Simulation summary

When La3SnO [Pm-3m] (+0.8% biaxial strain in the (001) plane) is calculated with HSE06 hybrid DFT, the lowest zone-center optical phonon frequency (negative if imaginary) is 90.10 cm^-1.